Computed values

crystal  space group  case  method  remark  result  measured
AlBSbP  I212121  -  PBE+D2  doubtful: it includes the strain energy of another functional's geometry  enthalpy of formation 0.0 eV/atom  -
K₅SrCaP₃  No. 119  -  r²SCAN  doubtful: the cell and its end members may not have kept one structure  formation energy referenced to the I4/mmm phases of K₅Ca₂P₃ and K₅Sr₂P₃ 5.998 meV per atom  -
RuSe₂  No. 58  Se-site I, x_I = 6.25%  GGA-PBE  -  lattice parameter along the a axis 4.990 Å; unit cell dimension b 6.051 Å; c lattice constant 3.809 Å; average nearest-neighbor distance at the 4-coordinate dopant site 2.659 Å; relative variation of the volume per atom 2.717 %  -
ordered Ge₀.₇₅Sn₀.₂₅  No. 156  -  PBE+D3  -  computed band gap 0.0 eV  -
Li₂ScInO₄  No. 119  Li-site Na (site 1 of 2), site fraction 1/8  HSE03  -  computed maximum bandgap in the neighbourhood of the Fermi energy 4.218 eV; computed HOMO-LUMO gap 4.218 eV  -
RhCo (112̄0) surface  No. 166  3.9 Å thick film  GGA-PBEsol  -  computed band gap 0.0 eV  -
HfTiN (010) surface  No. 65  7.5 Å thick film  GGA-PBEsol  -  density of states within about 0.2 eV of the Fermi energy 0.934 states/eV per atom  -
Pb4SSe3  P4/mmm  (110) surface, 12.1 Å film  PET-OMat-S (machine-learned potential)  -  γ_surf 0.1 J/m2  -
SrAl₂Si₂  No. 164  neutral Si on the Al site, 30 atoms per supercell, pure elements as reference  PET-OMat-S (machine-learned potential)  -  E_form 0.6 eV  -
Pd  Im-3m  -  GGA-PBE  -  density of states within about 0.4 eV of the Fermi energy 1.290 states/eV per atom; C11 147.8 GPa; C12 172.7 GPa; C44 94.12 GPa  -
Pt₅InPb  No. 123  neutral In on the Pt site (12-fold site), 28 atoms per supercell, pure elements as reference  vdW-DF-C09  doubtful: it includes the strain energy of another functional's geometry  E_form -0.4 eV  -
Ti2CSi  Imm2  (100) surface, 8.8 Å film  LDA  doubtful: it includes the strain energy of another functional's geometry  γ_surf 2.5 J/m2  -
Ti₃Pt  No. 223  Ti-site Hf, site fraction 1/24  GGA-PBEsol  -  ΔE_sub 0.3 eV  -
SrBiS₂F  No. 129  freestanding sheet, 1L  optB88-vdW  -  cleavage energy E_cl 0.6 J/m2  -
Hf₅GeN₈  No. 166  -  BLYP  -  m_e* 0.28 m₀  -
NiAs-type PdSb (112̄0) surface  -  4.1 Å thick film  GGA-PBEsol  doubtful  density of states within about 0.2 eV of the Fermi energy 0.472 states/eV per atom  -
TaW (100) surface  No. 12  11.2 Å thick film  r²SCAN  -  work function Φ 4.0 eV  -
Y₃BiCl₁₂  No. 229  -  PET-MAD-S 1.6 (machine-learned potential)  -  bulk modulus 38 GPa  -
ZrTiO4  Pnc2  neutral Zr-on-Ti antisite, 24-atom cell  GGA-PBEsol  -  mean outward relaxation of the nearest neighbours around the defect 0.129 Å; largest displacement of a host atom 0.166 Å  -
Ca₂PI (112̄0) surface  No. 166  12.9 Å thick film  r²SCAN  -  computed band gap 1.8 eV  -
MgO  Fm-3m  (110) surface, 4.5 Å film  RPBE+D3  doubtful: it includes the strain energy of another functional's geometry  γ_surf 2.9 J/m2  MgO (Fm-3m): mean surface energy 1 J/m² (298 K, in vacuum)
rosiaite-type CaSb₂O₆  -  -  r2SCAN+D3(BJ)  -  enthalpy of formation -2.2 eV/atom  -
ordered Sb₂S₁.₅Te₁.₅  No. 8  freestanding sheet, 1L  HSE06@PBE  doubtful  ionisation energy 5.0 eV  -
Si₂CGe  No. 186  C-site B, site fraction 1/8  GGA-PBEsol  doubtful  ΔE_sub -1.3 eV  -